Calculated properties

compound  symmetry  system  functional  remark  substitution energy [eV]
Mg3Se2Te  Cc  As substituting for Te, 1 in 8  SevenNet-l3i5 (machine-learned potential)  -  1.02
RuO2  #12  point defect N_O (site 1 of 3), sublattice concentration 1/24  HSE06  -  2.33
Pd3In  Pmmn  Hg substituting for In, 1 in 8  r2SCAN+rVV10  -  1.23
BiTe2Br4  P-1  I substituting for Te (site 2 of 2), 1 in 8  MS-PBEl  doubtful: it includes the strain energy of another functional's geometry  -0.17
Sn2Ge3Si7  #6  point defect Ga_Ge (site 2 of 3), sublattice concentration 1/6  BEEF-vdW  doubtful: it includes the strain energy of another functional's geometry  0.19
Ca3Mg7Ag4  #12  point defect Zn_Mg (site 4 of 4), sublattice concentration 1/21  r2SCAN+rVV10  -  -0.03
MgZn3STe3  #38  point defect P_S, sublattice concentration 1/4  PET-OMAD-S (machine-learned potential)  -  1.10
FrCrN2  #227  point defect Ta_Cr, sublattice concentration 1/8  HSE06  doubtful: it includes the strain energy of another functional's geometry  -2.75
Ga5BAs6  P1  Sb substituting for As (site 5 of 6), 1 in 24  HSE06  -  -0.01
AgNCO  #11  point defect Mg_Ag, sublattice concentration 1/8  r2SCAN+D3(BJ)  -  -2.02
KNbO3  #6  point defect La_K, sublattice concentration 1/6  HSE06  doubtful  -2.87
Ca2PdZn4Si3  #115  point defect Cd_Ca, sublattice concentration 1/8  optPBE-vdW  doubtful: it includes the strain energy of another functional's geometry  2.44
Sc2O2ClBr  -  Se substituting for Br in a sheet, 1 in 4  MS-PBEl  doubtful: it includes the strain energy of another functional's geometry  2.28
In2Al2PSb3  #1  point defect Ge_Sb (site 2 of 3), sublattice concentration 1/12  LDA  doubtful: it includes the strain energy of another functional's geometry  0.67
Y6SiS5  C2/m  In substituting for Y (site 1 of 2), 1 in 18  WC  doubtful: it includes the strain energy of another functional's geometry  3.52
SrRhPF  #129  point defect Sb_P, sublattice concentration 1/8  r2SCAN  -  0.92